DFT results

[PET-OMat-S (machine-learned potential)] Al3GaN4 (space group P3m1, no. 156): mean atomic volume = 10.9 Å3/atom
[DFT (LDA)] ZrS2, neutral S_Zr defect in a sheet, under -0.75% of biaxial strain in its plane, 36-atom cell (remark: doubtful): IP = 6.66 eV
[DFT (LDA)] Ru, (0001)-oriented film, about 13 Å thick, with Fe for the outermost Ru: calculated Eg = 0.00 eV
[DFT-PBEsol] Ti4HgPbC2 (space group P-6m2, no. 187), Bi_Pb defect, 1 in 4: lattice constant a = 3.146 Å, c-axis length = 13.82 Å, mean distance between the dopant and its 12 nearest neighbours = 3.074 Å, relative change in volume per atom = 0.216 %
[DFT-r2SCAN] Cd2Hg3ZnTe6 (space group P3m1), neutral Hg vacancy (site 3 of 3), 36-atom cell (remark: doubtful): calculated widest gap in the density of states around EF = 0.230 eV
[PBE+D3(BJ)] β-Ge3N4 (space group P6_3/m, no. 176), Se_N defect (site 1 of 2), 1 in 16 (remark: doubtful: it includes the strain energy of another functional's geometry): substitutional energy = 3.02 eV
[MACE-MPA-0 (machine-learned potential)] Fe3CoB4 (space group Pmn2_1, no. 31): K0 = 257 GPa
[DFT-PBEsol] NiPd3GeSi3 (space group Pm): mean atomic volume = 14.2 Å3/atom